crystal & symmetry & case & theory & remark & hole eff. mass (directional harmonic avg.) [m0] \\
\hline
lutetium aluminum hydride (LuAlH6) & #166 & pressure: 4 GPa & r2SCAN meta-GGA & doubtful & 0.456 \\